{"compound": "the gas-phase dissociation BMe2(StBu)⁻ → BMe2⁻ + StBu", "method": "ωB97M-V//ωB97X-D3(BJ)", "remark": "not checked against measurements; the ion is at best metastable", "dissociation energy D_0 [eV]": 3.86}